{"formula": "RaCa2As2", "sg": "P-3m1", "case": "(11-20) surface, 12.2 Å film", "xc": "MVS", "calculated band gap [eV]": 1.7}